Computed values

- (110) surface of molybdenum with a 2×1 superstructure of oxygen in threefold hollows at half-monolayer coverage, C atom (bonded to H, 2 C and Zr; one of 5 alike) of intact adsorbed ZrCp(NMe2)3, coverage = 0.89/nm2: RPBE ΔSCF on r²SCAN+rVV10 geometries (remark: its lab check passed, but had no case like this; at best metastable, as a reacted form is lower; a charge-transfer final state, so the main line may lie higher) core-level C 1s binding energy (from the Fermi level, calibrated to one measured line) 284.85 eV
- O in place of one Ru atom 0.8 Å below the stepped Ru(10-15) surface, O relaxes off the site: rev-vdW-DF2 (remark: this method missed its lab check on pure metals; metastable, as the impurity lies lower away from the site) substitution energy (O taken from gaseous H2O minus H2, Ru returned to solid Ru) 1.26 eV, segregation energy (from the like site 3.9 Å deep, negative if this site is favored) -2.36 eV
- α-cristobalite SiO<sub>2</sub>(101) surface with a single-silanol density of 4.9 nm⁻², reaction O-SiMe3* + SiH(NMe2)3 → O-SiH(NMe2)2* + SiMe3(NMe2) (inhibitor's displacement; following O-H* + SiMe3(NMe2) → O-SiMe3* + HNMe2; the grafted Si is bonded to one O of the surface), 1.63 nm² simulation cell: r²SCAN+rVV10 length of the new Si-O bond in the product 1.65 Å
- amorphous In-Ga-Zn oxide (In:Ga:Zn = 1:1:2), O atom (bonded to 2 In, 1 Ga and 1 Zn; 3.53 Å from the defect) at an O vacancy holding one H (charge -1; as H on metal; the missing O was bonded to 2 In and 2 Zn; nearest metals In at 1.7 Å, Zn at 1.9 Å, Zn at 2.0 Å, Zn at 2.6 Å and Zn at 3.3 Å): DFT (r2SCAN) (remark: not checked against measurements; a learned potential made the glass; it may ionize in a larger cell; metals trap two of the electrons, and in HSE06 such forms are almost never as stable as charge +1; includes a lasting rearrangement of the glass; without the cell's charged background, about 0.2 eV higher per unit of positive charge; with the core hole its sign may differ) initial-state O 1s binding-energy shift (relative to its element's mean in the defect-free film) 0.34 eV, initial-state O 1s binding-energy shift (relative to the same atom without the defect) -0.03 eV
- oxygen vacancy in W(110)/a-Al<sub>2</sub>O<sub>3</sub>/W(110) stack, N = 8.8×10¹³ cm⁻², a-Al<sub>2</sub>O<sub>3</sub> site coordinated to 3 Al, 3.7 Å from the electrode's outermost plane at interface 1: LAK (remark: one site in one model; unstable Bader basins) number of Bader electrons that the electrode gains from the defect 0.09
- D03 LaMg<sub>3</sub>: RPBE lattice constant a 7.594 Å; vs observed: a = 7.495 Å (cubic)
- hydroxylated h-La<sub>2</sub>O<sub>3</sub>(0001) with 10.0 OH/nm², reaction O-H* + AlMe2Cl → O-AlMeCl* + CH4 (first ligand exchange), 1.20 nm² simulation cell: rev-vdW-DF2//r²SCAN+rVV10 (remark: r2SCAN+rVV10 missed its lab check on barriers; a higher saddle may lie on the way; a lower path may exist) activation barrier (from the adsorbed state) 0.91 eV, transition-state energy (relative to the separated reactants) -1.60 eV, reverse barrier (from the adsorbed products) 2.01 eV
- gas-phase dissociative ionization e⁻ + MeCp → C6H6 (SMILES CC1=CC=C[C]1) + H⁺ + 2 e⁻, parent molecule: methylcyclopentadienyl radical: ωB97M-V//ωB97X-D3(BJ) (remark: not checked against measurements) thermochemical threshold energy at 0 K 18.34 eV
- Si(111) with one H on each top Si atom, etch step (*Si)3SiF + F(g) → (*Si)2SiF2 + *Si• (F• breaking the Si-Si back bond), in-plane supercell area: 1.15 nm2: rev-vdW-DF2//r²SCAN+rVV10 (remark: r2SCAN+rVV10 missed its lab check on barriers; a barrierless path may exist; its electronic state is in doubt; semilocal DFT tends to lower or remove radicals' barriers; the etchant has already bound at the start; the saddle covers only part of the step; the saddle may be that of another motion) reverse barrier (from an intermediate) 0.71 eV
- IrAl (space group Pm-3m), free-standing [100] NW (diameter 0.83 nm), 12 atoms per unit cell, composition Al<sub>6</sub>Ir<sub>6</sub>, T = 300 K, transport along the wire axis: PBEsol + non-self-consistent spin-orbit coupling on rescaled r²SCAN geometries (remark: not checked against measurements) ballistic conductance (Fermi level shifted by -0.2 eV) 6.43 G₀, ballistic conductance (Fermi level shifted by -0.1 eV) 6.11 G₀, ballistic conductance (Fermi level shifted by +0.1 eV) 5.22 G₀, ballistic conductance (Fermi level shifted by +0.2 eV) 5.04 G₀
- TiN(100) (clean surface), surface Ti atom (bonded to 5 N, and to Cl of the adsorbate; level with the adsorbate-free surface's top heavy atom; one of 5 alike) beside the adsorbed product of the step MoCl5 → MoCl4* + Cl*, coverage = 0.86/nm2: r²SCAN ΔSCF on r²SCAN+rVV10 geometries (remark: its lab check passed, but had no case like this; its calibration, in a metal, may not carry over; the product may have lower forms) core-level Ti 2p3/2 binding energy (from the Fermi level, calibrated to one measured line) 454.44 eV
- rutile TiO<sub>2</sub>/HfO<sub>2</sub> (110) superlattice, repeat unit of 3 + 1 cation layers, cell fully relaxed in Pm symmetry: r²SCAN+rVV10 (remark: not checked against measurements; the rutile cell can't hold a distortion that may lower it) share of O in the valence band edge 0.99, share of Ti in the conduction band edge 0.95
- amorphous In-Ga mixed oxide with a molar In-to-Ga ratio of 3:1, O atom (bonded to 4 In at 2.09 to 2.48 Å), quenched, defect-free, sample ID 4: LAK on r²SCAN geometries (remark: such values missed their lab check; a learned potential made the glass) quadrupole coupling C_Q of ¹⁷O 3.20 MHz
- clean GaN(11-20) surface, reaction In (adatom) + Ga (top layer) → In (top layer) + Ga (adatom) (incorporation of an adatom), 1.14 nm² simulation cell: r²SCAN+rVV10 (remark: includes a rearrangement of the surface) Bader charge of the In atom (as an adatom) 0.45 e, Bader charge of the In atom (in the top layer) 1.25 e
- Ru(0001) (clean) vs. a-HfO<sub>2</sub> (6.7 OH nm⁻²), initial uptake of (cyclopentadienyl)tris(dimethylamido)hafnium after the inhibitor 1,3-dimethylimidazol-2-ylidene (100 Pa; a layer with a one-molecule gap in each cell wherever it stays), 10 Pa precursor partial pressure: transition-state theory on optB88-vdW//r²SCAN+rVV10 (no better than guessing on published processes) (remark: r2SCAN+rVV10 missed its lab check on sticking probabilities; first steps on ideal surfaces, not a film's selectivity; one patch of a glass that a learned potential made; this approach missed its lab check on selectivity; uptake on Ru(0001) is rough) log10 of the uptake rate on Ru(0001) over that on HfO2 (150 °C) -13.3, log10 of the uptake rate on Ru(0001) over that on HfO2 (250 °C) -12.8, log10 of the uptake rate on Ru(0001) over that on HfO2 (350 °C) -12.5
- amorphous mixed oxide of indium, gallium and zinc in the atomic proportions 3:1:2, In atom (with a share of the trapped electrons; neighbours O at 2.14, 2.18 and 2.28 Å; nearest metal Zn at 2.88 Å; 1.65 Å from the defect) at an O vacancy (charge 0; the missing O was bonded to 1 In and 3 Zn; nearest metals In at 1.7 Å, Zn at 2.0 Å, Zn at 2.3 Å, Zn at 2.5 Å and Zn at 3.4 Å): LAK ΔSCF on r²SCAN geometries (remark: not checked against measurements; a learned potential made the glass; it may ionize in a larger cell) core-level In 3d binding-energy shift (relative to its element's mean in the defect-free film) -0.55 eV